Computed values

At the DFT-r2SCAN level, Y4Pt2N (Pbam) shows a net magnetization of 0.00 μB/atom.

According to DFT-r2SCAN, KSr2Ni2Ir4Si4As2 (I4/mmm) has a mass per unit volume of 8.01 g cm⁻³, an energy above the lowest-energy combination of other phases of 119 meV/atom, a cohesive energy of the solid of 5.13 eV atom⁻¹ and a DOS at EF of 0.34 per eV per atom.

At the r2SCAN+U+rVV10 level, V2O5 (P4/n) shows a mass per unit volume of 3.58 g cm⁻³ and an energy above the lowest-energy combination of other phases of -57 meV/atom. Measurements on V2O5 (orthorhombic, Pmmn) find a density of 3.35 g/cm³.

At the DFT-r2SCAN level, the (001) surface of La7In3O2 (I4/mmm) (remark: on (001)) shows an energy barrier for dissociating gaseous N2 on the surface (r²SCAN) of 0.00 eV.

At the DFT-r2SCAN level, BaGeO3 (Pnma) shows an atomic volume of 16.5 Å3/atom.

According to the study of a defect (r2SCAN, against HSE06's band edges), H at an interstitial site in GaWO4F (C2/c) has a defect formation enthalpy at mid-gap EF under the growth conditions most favourable to the defect of 0.07 eV.

At the DFT-r2SCAN level, the (01-18) surface of Mn2CoAs3 (R-3m) shows an E_surf of 0.92 J m-2.

At the r2SCAN+U level, NiTi7O16 (P21/m) shows a formation enthalpy of -2.93 eV atom⁻¹.

At the DFT-r2SCAN level, Ca2Gd3Bi3TeO13 (C2/m) (remark: the magnetic order is undecided) shows a net magnetization of 0.00 μB/atom.

At the DFT-r2SCAN level, FeCuGa2 (Fm-3m) shows an atomic volume of 12.8 Å3/atom.

According to r2SCAN+rVV10, the (11-20) surface of BiSbTeSe2 (R3m) has an E_surf of 0.52 J m-2.

According to DFT-r2SCAN, Sc10Pt4Cu3Ag3Sn6Sb4 (P2) has a B0 of 99 GPa.

According to r2SCAN+rVV10, Al2SnS4 (I4) has a B0 of 32 GPa.

At the DFT-r2SCAN level, the (001) surface of Ga4RhN5 (P-4m2) shows an E_surf of 1.34 J m-2.

At the DFT-HSE06 level, Rb2NaRuBr6 (P21/c) shows a calculated band gap of 1.94 eV.

According to DFT-r2SCAN, YPd5As (P4/mmm) has a formation enthalpy of -0.72 eV atom⁻¹.

According to DFT-r2SCAN, the (110) surface of Mo3(OH)I5 (C2/c) has an E_surf of 0.48 J m-2.

At the DFT-r2SCAN level, LaPd2 (Cmcm) shows a B0 of 97 GPa.

At the r2SCAN, under hydrostatic pressure level, Na2TlVO4 (I-42m) shows a B (hydrostatic compression) of 49 GPa.

According to DFT-r2SCAN, Na2Sc24Sb6N21 (P-31m) (face: (2 -1 7)) has a {2−17} Wulff area fraction of 51 %.

According to DFT-r2SCAN, Y4Rh3Pt9 (Pm-3m) (species: O2) has an energy released on O2 uptake of 9.53 eV per molecule and a relative mass taken up as O2 in the first step of 1.0 %.

At the DFT-r2SCAN level, the (111) surface of BaMgSb (P4/nmm) shows an electron work function of 2.92 eV.

At the DFT-r2SCAN level, ZnAlON (Pca21) shows a formation enthalpy of -1.69 eV atom⁻¹.

At the DFT-HSE06 level, Hf2TiSnO8 (P2) shows a calculated band gap of 4.97 eV.